ordered CdS0.2Se0.8 [I-4m2] | r²SCAN | average volume per atom 28 Å3/atom
Nb2NiSi2 [Immm], neutral Nb vacancy (VNb), calculated in a cell of 35 atoms | r²SCAN | N(E) within ~0.4 eV of EF 0.397 states/eV per atom
CsNiBr3 [P63/mmc], (11-20) surface, 14.8 Å film | optPBE-vdW | valence band maximum below the vacuum level 5.5 eV
A15 Mo3Ir, Pd substituting for Ir (PdIr), sublattice concentration 1/8 | optB86b-vdW (remark: doubtful: it includes the strain energy of another functional's geometry) | energy of substitution 0.7 eV
Sc5O2 [P-1], neutral Sc vacancy (VSc) (site 3 of 3), calculated in a cell of 28 atoms | r²SCAN | N(E) within ~0.4 eV of EF 0.945 states/eV per atom
Hf3Ti7Ga3Sb3 [P-62m], neutral Sb vacancy, 32-atom cell | HLE17 | N(E) within ~0.4 eV of EF 1.002 states/eV per atom
Mg2PbSnSe4 [Pmm2], neutral Sn-on-Mg antisite (site 1 of 2), 32-atom cell, from the pure elements | r²SCAN+SOC (remark: doubtful: it includes the strain energy of another functional's geometry) | E_form 2.1 eV
CrPd2Ag [P4/mmm] | HISS | average volume per atom 16 Å3/atom
WMoSSe3 [Pm], nanosheet, 1L nanosheet | HSE06@PBE (remark: doubtful) | electron affinity 3.7 eV
Pt2CuAl [I4/mmm], (100) facet, t_film = 4.0 Å | optB88-vdW | N(E) within ~0.2 eV of EF 0.413 states/eV per atom
CdHg2Zn2S5 [R3m], (11-20) facet, t_film = 4.0 Å | HSEsol+SOC | valence band maximum below the vacuum level 6.4 eV
silicon carbide [P3m1], Ru substituting for Si (RuSi) (site 5 of 5), sublattice concentration 1/20 | HSE | calculated largest Eg near the Fermi energy 1.542 eV | calculated energy gap between occupied and unoccupied states 1.542 eV; vs lab value: undoped SiC (4H, P63mc): band gap = 3.26 eV (below 5 K)
Sc3RhAu2 [P4/mmm], neutral Au-on-Rh antisite, 24-atom cell | SCAN+rVV10 | N(E) within ~0.4 eV of EF 0.574 states/eV per atom
LaAuZn2Si [Imm2], (100) facet, t_film = 12.7 Å | r²SCAN | N(E) within ~0.2 eV of EF 0.447 states/eV per atom
Gd2ZrO5 [Cmcm], (001) facet, t_film = 5.4 Å | HSEsol | largest local spin magnetic moment μ_spin 6.866 μB
Sc6Ga2N [Fm-3m], Cd substituting for Ga (CdGa), sublattice concentration 1/8 | r²SCAN | N(E) within ~0.4 eV of EF 0.839 states/eV per atom